[PET-OMat-S (machine-learned potential)] fluorite-type CoSi₂ (space group Fm3̄m): bulk modulus = 178 GPa [lab value: CoSi2 (Fm-3m): bulk modulus = 158 GPa (298 K, 660 Å film on Si(100), from fitted C11 and C12, Brillouin scattering)]
[GGA-PBEsol] Rh₅Co₈Ni₃ (space group P3m1): bulk modulus = 248 GPa